Computed values

Sc1 Sn1 Te3 (space group No. 11) by r²SCAN+rVV10 -> volume 31.7 Å³/atom
ordered Zr₀.₇₅Ti₀.₂₅C (space group No. 166) by DFT-r2SCAN -> bulk modulus 235 GPa
(101̄2)-oriented H3 I1 Sr2 surface (space group No. 164) by r²SCAN+rVV10 -> surface energy 0.54 J/m2
K1 P2 S6 Sm1 (space group No. 4) by r²SCAN+rVV10 -> density 3.13 g/cm³, energy above competing phases -29 meV/atom